DFT results

- Yb3AuIn3Ge2 in P-62m, (10-10) surface plane, 18.9 Å thin film: DFT-r2SCAN mean nearest-neighbour (NN) spacing 2.873 Å, film thickness t from the outermost nuclear positions 17.70 Å, minimum interatomic distance 2.740 Å
- BaCa2Zn2Ga2 in R-3m, (11-20) surface plane, 11.4 Å thin film: DFT-r2SCAN mean nearest-neighbour (NN) spacing 2.806 Å, film thickness t from the outermost nuclear positions 9.612 Å, minimum interatomic distance 2.480 Å
- CaLa4Zn5 in P4/mmm, (110) surface plane, 10.4 Å thin film: DFT-r2SCAN mean nearest-neighbour (NN) spacing 3.119 Å, film thickness t from the outermost nuclear positions 8.079 Å, minimum interatomic distance 3.073 Å
- CaAu2Si2 in I4/mmm, (100) surface, 10.8 Å film: DFT-r2SCAN mean nearest-neighbour (NN) spacing 2.572 Å, film thickness t from the outermost nuclear positions 8.943 Å, minimum interatomic distance 2.290 Å
- Mo2Co3Si4 in Imm2, (010) surface plane, 11.6 Å thin film: DFT-r2SCAN mean nearest-neighbour (NN) spacing 2.292 Å, film thickness t from the outermost nuclear positions 9.691 Å, minimum interatomic distance 2.198 Å
- BaZnGe, (11-20) film, about 9 Å thick, with Sr for the outermost Ba: DFT-PBEsol mean nearest-neighbour (NN) spacing 2.706 Å, vertical distance between the top and bottom atoms 6.548 Å, distance from a substituted site to the nearest host atom in the film 3.275 Å
- V2MoB4 in Immm, (100) surface, 6.0 Å film: DFT-r2SCAN mean nearest-neighbour (NN) spacing 1.960 Å, film thickness t from the outermost nuclear positions 4.588 Å, minimum interatomic distance 1.738 Å
- CsPb2Cl5 in Immm, (100) surface plane, 10.8 Å thin film: DFT-r2SCAN mean nearest-neighbour (NN) spacing 2.938 Å, film thickness t from the outermost nuclear positions 10.18 Å, minimum interatomic distance 2.781 Å